DFT results

Q: What does r2SCAN+rVV10 give for a surface Ta atom (bonded to 10 Ta, and to Cl of the adsorbate; 0.1 Å above the adsorbate-free surface's top heavy atom; one of 6 alike) beside the adsorbed product of the step TiCl3* → TiCl2* + Cl* (earlier: TiCl4 dissociates at its bond to Cl) on clean Ta(110) (surface coverage 0.81 nm⁻²) (remark: may be in another magnetic state; the product may have lower forms)?
A: The shortest Ta-Ta bond distance is 2.79 angstrom, the maximum Ta–Ta bond length is 3.51 angstrom and the r(Ta_surf–Cl_ads) is 2.53 angstrom.